[rev-vdW-DF2] SiCl4/Si-terminated NiSi2(111) with an Ni precoverage of 15.6 nm⁻², 1.15 nm² cell: adsorbate net charge from Bader charge analysis = -0.05 e, change in work function due to adsorption = -0.77 eV, top harmonic vibrational frequency of the adsorbed species = 579 cm^-1
[r2SCAN + transition-state theory] H_i in a-In-Hf-Zn-O (In:Hf:Zn = 3:1:2), 145-atom sample no. 5 (remark: a learned potential made the glass; not checked against measurements): proton/deuteron diffusivity ratio (100 °C) = 2.1, proton/deuteron diffusivity ratio (200 °C) = 1.8, proton/deuteron diffusivity ratio (300 °C) = 1.7, proton/deuteron diffusivity ratio (400 °C) = 1.6
[PBEsol on HSE06 geometries] β-phase Ga2O3(-201) with an amorphous Al2O3 overlayer, O vacancy (charge 0; 1.9 Å into the amorphous Al2O3 from the interface; nearest its centre are Al at 1.7 Å, Al at 1.7 Å and Al at 2.0 Å) in a stack (remark: atoms' shifts narrowly missed their lab check; one small model of the interface; the glass has partly ordered): defect-induced Al 2p BE shift in the initial-state approximation (one atom, 3.4 Å from the defect center) = -0.01 eV, defect-induced Al 2p BE shift in the initial-state approximation (one atom, 3.5 Å from the defect center) = 0.02 eV, defect-induced Al 2p BE shift in the initial-state approximation (one atom, 3.6 Å from the defect center) = -0.08 eV, defect-induced O 1s BE shift in the initial-state approximation (one atom, 3.7 Å from the defect center) = 0.04 eV
[HSE06-D3(BJ)//r2SCAN+rVV10] α-cristobalite SiO2(101) with 4.9 single silanols per nm², reaction O-BBr2* + H2O → O-BBr(OH)* + HBr (co-reactant's ligand exchange; following O-H* + BBr3 → O-BBr2* + HBr; the grafted B is bonded to one O of the surface), 1.63 nm² cell (remark: r2SCAN+rVV10 missed its lab check on barriers): energy barrier relative to the adsorbed reactants = 0.49 eV, energy of the activated complex with the isolated reactants taken as zero = -0.65 eV, reverse activation barrier E_a,r with respect to the adsorbed products = 0.31 eV, effective barrier with desorption included (largest climb from any state to a later one along the reaction path) = 0.62 eV
[PBEsol (partly with r2SCAN force constants) + T-matrix] ZnSe (zinc monoselenide), nitrogen at the selenium position, charge -1 (remark: not checked against measurements; the defect's scattering is probably a little low; a charged defect's resonance can depend on the cell's size): lowest resonant phonon-scattering frequency, sharp or broad, from the scattering phase shifts = 2.8 THz
[r2SCAN on HSE06 geometries] GaN (gallium mononitride), cadmium-silicon pair (Cd_Ga–Si_Ga), charge +1, spin 1/2, about C1 symmetry, nucleus: Ga with 4 N at 1.93 to 1.95 Å, 1.95 Å from the atom with the most spin, the higher in isotropic coupling's size of 2 such (remark: the isotropic part lacks core polarization; in a test radical the isotropic part was over 25% off the all-electron value): ⁶⁹Ga isotropic hyperfine coupling = -73.0 MHz, Ga-69 dipolar hyperfine constant A_dip (A∥ = A_iso + 2A_dip) = 1.73 MHz
[PBE0-D3(BJ)/SMD//B3LYP-D4] aqueous reaction of water with the SiGe model cluster SiH2(GeH3)-GeH3 that breaks the Si–Ge bond, 4 further explicit waters, in pure water, direct path with no adduct (remark: this method missed its lab check): ΔG of the reactant complex vs. separated reactants (25 °C) = 21.3 kJ/mol, free energy of TS1 with respect to the isolated reactants at 25 °C (Si–O bond forming, Si–Ge bond breaking, hydrogen transfer) = 123.9 kJ/mol, G(intermediate) − G(separated reactants) at 25 °C (bond broken, new group on the center) = 94.5 kJ/mol, ΔG‡ of TS2 (2 H transfers) measured from the separated reactants at 25 °C = 98.8 kJ/mol, Gibbs free energy change from the separated reactants to the product complex at 25 °C = -14.0 kJ/mol
[optB86b-vdW on r2SCAN geometries] TiC (titanium(IV) carbide) (space group Fm-3m), niobium diffusing interstitially (remark: not checked against measurements): barrier to long-range 3D migration = 2.73 eV, highest saddle-point energy along the Nb diffusion path relative to bulk Nb = 10.66 eV, true interstitial energy above the ground-state configuration on a host lattice site = 1.53 eV, activation energy for migration as a true interstitial, with no stop on a host atom's site = 1.20 eV
[rev-vdW-DF2 on r2SCAN+rVV10 geometries] a-SiC:H with 42 at.% H (modeled as Si40C44H60), reaction Si-C + HCl → Si-Cl + H-C of one molecule with one Si-C bond, at one 1.88 Å bond picked as typical, with the attacked Si bonded to 4 C, and the leaving C to 2 H and 2 Si at angles of 107°, 108° and 111° to the bond (remark: the same calculation in r2SCAN+rVV10 missed its lab check on reaction energies; the glass is a bond-switching model): Δ_rE relative to the infinitely separated molecule and glass, negative if exoergic = 1.08 eV
[r2SCAN] m-zirconium(IV) oxide, lanthanum-hydrogen pair (La_Zr–H_i), charge 0, atom: O with 2 Zr at 1.99 to 2.10 Å and 1 La at 2.25 Å, 2.3 Å from the defect: ground-state Bader charge of O = -1.29 e, shift in the QTAIM atomic charge of O from its value in the defect-free crystal = 0.01 e
[ωB97X-D3(BJ)] the gas-phase protolysis InH2F + H2 → InH3 + HF: length of the reacting In–F bond in the first reactant = 1.96 angstrom, In–F Mayer bond order in the first reactant (reacting bond) = 0.80, net charge on the In atom in reactant 1 by Hirshfeld partitioning = 0.63 e, hydrogen-hydrogen internuclear separation in the reacting bond of the second reactant = 0.76 angstrom, Mayer bond order of the reacting H–H bond in the second reactant = 1.00
[rev-vdW-DF2] clean Rh(111) single-crystal surface, ordered monolayer of the carboxylic acid C5H10O2 (R-COOH → RCOO* + ½ H2, R = butyl), 4.6 molecules per nm², 2 per cell (remark: this kind of calculation missed its lab check): z_max(molecules) − z_max(uncoated surface), excluding H atoms = 6.6 angstrom
[G0W0@ωB97X-D3(BJ)//ωB97X-D3(BJ)] gaseous GaMe3(thf), name: trimethyl(tetrahydrofuran)gallium (remark: not checked against measurements): BE of occupied level 14 (levels counted from the highest, degeneracies grouped) = 21.0 eV, BE of occupied level 15 (levels counted from the highest, degeneracies grouped) = 21.4 eV, BE of occupied level 16 (levels counted from the highest, degeneracies grouped) = 24.3 eV, BE of occupied level 17 (levels counted from the highest, degeneracies grouped) = 24.5 eV, BE of occupied level 18 (levels counted from the highest, degeneracies grouped) = 25.7 eV, BE of occupied level 19 (levels counted from the highest, degeneracies grouped) = 32.7 eV
[r2SCAN on r2SCAN+rVV10 geometries] fluorinated monoclinic HfO2(-111), with 18.3 F per nm², surface Hf atom (bonded to 3 O and 4 F, and to O of the adsorbate; 2.2 Å below the adsorbate-free surface's top heavy atom) beside intact adsorbed dicobalt hexacarbonyl tert-butylacetylene, coverage 0.76 per nm² (remark: the surface is metastable, as it has a lower form; a bond of the surface opens; less sure, as electrons probably drifted into a level that the hole pulls down): net Bader charge of the core-ionized hafnium atom, core-hole charge included = 2.80 e
[HSE06 on r2SCAN+rVV10 geometries] yttrium- and vanadium-doped TiO2 anatase (1 Y and 1 V in place of titanium in 16 formula units), lowest arrangement found, stress-free, space group P1 (remark: not checked against measurements): calculated energy band gap = 3.49 eV
[r2SCAN] cubic yttrium sesquioxide (space group Ia-3), platinum diffusing interstitially, path: the lowest for long-range travel, charge +2 (remark: a rival form or path lies close; not checked against measurements): migration volume (positive if pressure raises the barrier) = -3.5 Å3, lowest slope of migration energy vs. tensile biaxial strain in the (001) plane among hop orientations = -127 meV/%, highest slope of migration energy vs. tensile biaxial strain in the (001) plane among hop orientations = 165 meV/%, (∂E_m/∂ε)_min over orientations, uniaxial stress along [110], tension positive = -133 meV/%, largest (most positive) strain coefficient of the migration energy among orientations, under uniaxial tension along [110] = 125 meV/%